Computed values

We ran r²SCAN on BaPt2Al2 in I4/mmm and found that its magnetic moment is 0.00 μB per atom. When SrSn<sub>2</sub>As<sub>2</sub> in R-3m is calculated with PBE, the magnetic moment is 0.00 μB per atom. When Hf6Be23 in Fm-3m is calculated with r²SCAN (remark: the magnetic order is undecided), the magnetic moment is 0.04 μB per atom. When Lu<sub>3</sub>ScPb<sub>2</sub>Te<sub>2</sub> in P4/mmm is calculated with r²SCAN, the magnetic moment is 0.00 μB per atom. When Y<sub>3</sub>ScS<sub>2</sub>Cl<sub>4</sub> in P3m1 is calculated with r²SCAN+rVV10, the magnetic moment is 0.00 μB per atom. When SrIn<sub>3</sub>Sn<sub>2</sub> in Cmmm is calculated with r²SCAN, the magnetic moment is 0.00 μB per atom. We ran r²SCAN+rVV10 on ErOAt in P4/nmm (remark: 4f moments left out) and found that its magnetic moment is 0.00 μB per atom. We ran r²SCAN on Y<sub>3</sub>Th<sub>2</sub>Si<sub>3</sub> in P6<sub>3</sub>/mcm and found that its magnetic moment is 0.00 μB per atom. When SrNiCd<sub>2</sub> in Cmcm is calculated with r²SCAN, the magnetic moment is 0.00 μB per atom. We ran r²SCAN on ThHf3O8 in P-42m and found that its magnetic moment is 0.00 μB per atom. When CuAu<sub>2</sub>Zn in Fm-3m is calculated with r²SCAN, the magnetic moment is 0.00 μB per atom. When KPd3Bi4 in P-3m1 is calculated with r²SCAN+rVV10, the magnetic moment is 0.00 μB per atom. When LiCaN in Pnma is calculated with r²SCAN, the magnetic moment is 0.00 μB per atom. When ZrOSe in Pnma is calculated with r²SCAN+rVV10, the magnetic moment is 0.00 μB per atom. When MoIrSi in Pnma is calculated with r²SCAN, the magnetic moment is 0.00 μB per atom. When LiSnSb<sub>2</sub> in P4/mmm is calculated with r²SCAN+rVV10, the magnetic moment is 0.00 μB per atom. We ran r²SCAN on Hf<sub>6</sub>OsAl<sub>2</sub> in P-62m and found that its magnetic moment is 0.00 μB per atom. When La2MgSnO6 in R-3 is calculated with r²SCAN, the magnetic moment is 0.00 μB per atom. When Sc<sub>2</sub>Zr<sub>2</sub>OsPt<sub>3</sub> in Pn-3m is calculated with r²SCAN, the magnetic moment is 0.00 μB per atom. When BeI<sub>2</sub>Cl<sub>4</sub> in P-4 is calculated with rev-vdW-DF2, the magnetic moment is 0.00 μB per atom. When FeN<sub>4</sub> in Fd-3m is calculated with r²SCAN, the magnetic moment is 0.40 μB per atom. We ran r²SCAN+rVV10 on TlRhSe2 in R-3m and found that its magnetic moment is 0.00 μB per atom. When Ti<sub>2</sub>TaN in R-3m is calculated with r²SCAN, the magnetic moment is 0.00 μB per atom. We ran rev-vdW-DF2 on Ta2ReS6 in No. 8 and found that its magnetic moment is 0.00 μB per atom. When Ag<sub>2</sub>GaBSe<sub>4</sub> in Pc is calculated with r²SCAN+rVV10, the magnetic moment is 0.00 μB per atom. When CsRuHgAs in Cmcm is calculated with r²SCAN, the magnetic moment is 0.00 μB per atom. When tetragonal AgI in P4/nmm is calculated with r²SCAN+D4, the magnetic moment is 0.00 μB per atom. We ran r²SCAN on CsNa<sub>2</sub>LuF<sub>6</sub> in P2<sub>1</sub> and found that its magnetic moment is 0.00 μB per atom. We ran r²SCAN+rVV10 on half-Heusler LiMgBi and found that its magnetic moment is 0.00 μB per atom. When CsMgP in P4/nmm is calculated with r²SCAN+rVV10, the magnetic moment is 0.00 μB per atom. We ran r²SCAN on ScGaSeS<sub>2</sub> in Pmn2<sub>1</sub> and found that its magnetic moment is 0.00 μB per atom. We ran r²SCAN+rVV10 on InSn2IBr4 in I4/mcm and found that its magnetic moment is 0.00 μB per atom.